Calculations on Nb$_{2}$WSi$_{3}$C$_{6}$ in No. 156 with r²SCAN yield a volume per atom of 12.1 Å3/atom. With HSE06, we obtain for SnAs4Se7 in P-3m1 (+1.2% uniaxial strain along [11-20]) a calculated electronic band gap of 0.44 eV.